First-principles data

Within DFT-r2SCAN, a Ga atom (bonded to 4 O; to 5 O without the defect; 2.86 Å from the defect) at interstitial H (charge -1; as H on metal; nearest metals Ga at 1.5 Å, Ga at 2.6 Å, Ga at 2.9 Å, In at 2.9 Å and Ga at 3.0 Å) in a-In-Ga-O (cation ratio In:Ga = 1:1) (remark: such values missed their lab check; a learned potential made the glass; usually not the lowest form at this charge; includes a lasting rearrangement of the glass) is found to have a quadrupole coupling C_Q of ⁷¹Ga of 14.3 MHz and a field-gradient asymmetry η of 0.79.
Within LAK on r2SCAN geometries, a Ga atom (bonded to 4 O; 3.00 Å from the defect) at interstitial H (charge -1; as H on metal; nearest metals Zn at 1.8 Å, In at 1.9 Å, Ga at 2.6 Å, Ga at 3.0 Å and In at 3.0 Å) in a-InGaZnO (In:Ga:Zn = 3:2:1) (remark: such values missed their lab check; a learned potential made the glass; usually not the lowest form at this charge) is found to have a quadrupole coupling C_Q of ⁷¹Ga of -8.6 MHz.
Within DFT-r2SCAN, a Ga atom (bonded to 4 O; 3.14 Å from the defect) at an O vacancy with one H 4.3 Å away (charge +1; as H on metal; the missing O was bonded to 1 In and 2 Ga; the metals nearest to the vacant site are Ga at 1.9 Å, In at 2.0 Å, Ga at 2.3 Å, In at 2.9 Å and Ga at 3.5 Å) in a-In-Ga-O (cation ratio In:Ga = 1:2) (remark: such values missed their lab check; a learned potential made the glass; the sign means little, as η is near 1) is found to have a quadrupole coupling C_Q of ⁷¹Ga of -13.2 MHz and a field-gradient asymmetry η of 0.95.
A Ga atom (bonded to 4 O at 1.83 to 1.84 Å) in amorphous Ga-Zn oxide (Ga:Zn = 2:1) (defect-free, quenched sample 8) was studied in r2SCAN with semicore states (remark: such values missed their lab check; a learned potential made the glass), where its quadrupole coupling C_Q of ⁷¹Ga equals -5.8 MHz.
Within LAK on r2SCAN geometries, a Ga atom (bonded to 4 O at 1.80 to 1.92 Å) in amorphous Ga-Zn oxide (Ga:Zn = 1:1) (defect-free, quenched sample 6) (remark: such values missed their lab check; a learned potential made the glass) is found to have a quadrupole coupling C_Q of ⁷¹Ga of -14.2 MHz.
Within r2SCAN with semicore states, a Ga atom (bonded to 4 O at 1.81 to 1.85 Å) in amorphous In-Ga-Zn oxide (In:Ga:Zn = 1:4:1) (defect-free, quenched sample 8) (remark: such values missed their lab check; a learned potential made the glass) is found to have a quadrupole coupling C_Q of ⁷¹Ga of 15.0 MHz.
Within r2SCAN with semicore states, a Ga atom (bonded to 4 O at 1.80 to 1.94 Å) in a-InGaZnO (In:Ga:Zn = 2:3:1) (quenched sample no. 5, free of defects) (remark: such values missed their lab check; a learned potential made the glass) is found to have a quadrupole coupling C_Q of ⁷¹Ga of 28.1 MHz.
A Ga atom (bonded to 5 O; 3.99 Å from the defect) at an O vacancy (charge 0; the missing O was bonded to 3 In and 1 Ga; nearest metals In at 2.0 Å, In at 2.1 Å, In at 2.1 Å, Ga at 2.3 Å and Ga at 4.0 Å) in amorphous In-Ga oxide (In:Ga = 2:1) was studied in LAK on r2SCAN geometries (remark: such values missed their lab check; a learned potential made the glass; it may ionize in a larger cell), where its quadrupole coupling C_Q of ⁷¹Ga equals -12.2 MHz.
A Ga atom (bonded to 4 O; 3.54 Å from the defect) at an O vacancy (charge +2; the missing O was bonded to 2 In, 1 Ga and 1 Zn; nearest metals Ga at 1.6 Å, Zn at 1.9 Å, In at 2.5 Å, In at 2.7 Å and In at 3.3 Å) in amorphous In-Ga-Zn oxide (In:Ga:Zn = 2:1:2) was studied in HSE06 on r2SCAN geometries (remark: such values missed their lab check; a learned potential made the glass; includes a lasting rearrangement of the glass), where its quadrupole coupling C_Q of ⁷¹Ga equals -23.5 MHz.
A Ga atom (with a share of the trapped electrons; neighbours O at 1.84, 1.90 and 2.18 Å; H at 1.84 Å; nearest metal Ga at 2.38 Å; 1.49 Å from the defect) at an O vacancy holding one H (charge -1; as H on metal; the missing O was bonded to 2 Ga and 1 Zn; nearest metals Ga at 1.5 Å, Ga at 1.7 Å, Zn at 2.3 Å, Ga at 3.2 Å and Ga at 3.3 Å) in amorphous In-Ga-Zn oxide (In:Ga:Zn = 1:3:2) was studied in HSE06 on r2SCAN geometries (remark: such values missed their lab check; a learned potential made the glass; metals trap two of the electrons, and in HSE06 such forms are almost never as stable as charge +1; the sign means little, as η is near 1), where its quadrupole coupling C_Q of ⁷¹Ga equals -22.2 MHz and its field-gradient asymmetry η equals 0.95.
A Ga atom (neighbours O at 1.82, 1.83, 1.84 and 1.98 Å; nearest metal Ga at 3.11 Å; 2.52 Å from the defect) at interstitial H (charge +1; as a hydroxyl; nearest metals Zn at 2.4 Å, Ga at 2.5 Å, In at 2.6 Å, In at 2.8 Å and In at 2.9 Å) in a-InGaZnO (In:Ga:Zn = 4:1:1) was studied in DFT-r2SCAN (remark: such values missed their lab check; a learned potential made the glass), where its quadrupole coupling C_Q of ⁷¹Ga equals 27.5 MHz and its field-gradient asymmetry η equals 0.34.
A Ga atom (bonded to 4 O at 1.85 to 1.92 Å) in a-InGaZnO (In:Ga:Zn = 1:3:6) (quenched sample no. 6, free of defects) was studied in LAK on r2SCAN geometries (remark: such values missed their lab check; a learned potential made the glass), where its quadrupole coupling C_Q of ⁷¹Ga equals 21.9 MHz.
A Ga atom (bonded to 5 O at 1.84 to 2.18 Å) in a-In-Ga-O (cation ratio In:Ga = 1:5) (quenched sample no. 8, free of defects) was studied in LAK on r2SCAN geometries (remark: such values missed their lab check; a learned potential made the glass; the sign means little, as η is near 1), where its quadrupole coupling C_Q of ⁷¹Ga equals 17.2 MHz.
Within LAK on r2SCAN geometries, a Ga atom (bonded to 5 O; to 6 O without the defect; 3.96 Å from the defect) at an O vacancy (charge 0; the missing O was bonded to 2 Ga and 1 Zn; nearest metals Zn at 1.6 Å, Ga at 1.7 Å, Ga at 1.7 Å, Ga at 3.2 Å and Ga at 3.7 Å) in a-Ga-Zn-O (cation ratio Ga:Zn = 5:1) (remark: such values missed their lab check; a learned potential made the glass) is found to have a quadrupole coupling C_Q of ⁷¹Ga of -20.4 MHz.
A Ga atom (bonded to 4 O at 1.82 to 1.91 Å) in a-InGaZnO (In:Ga:Zn = 1:2:1) (quenched sample no. 5, free of defects) was studied in r2SCAN with semicore states (remark: such values missed their lab check; a learned potential made the glass), where its quadrupole coupling C_Q of ⁷¹Ga equals 13.1 MHz.
A Ga atom (bonded to 5 O; to 4 O without the defect; 3.47 Å from the defect) at an O vacancy holding two H (charge +2; as one H on metal and a hydroxyl; the missing O was bonded to 1 Ga and 3 Zn; nearest metals Ga at 1.8 Å, Zn at 1.9 Å, Zn at 2.5 Å, Ga at 3.2 Å and Zn at 3.2 Å) in a-Ga-Zn-O (cation ratio Ga:Zn = 1:5) was studied in DFT-r2SCAN (remark: such values missed their lab check; a learned potential made the glass), where its quadrupole coupling C_Q of ⁷¹Ga equals 9.2 MHz and its field-gradient asymmetry η equals 0.47.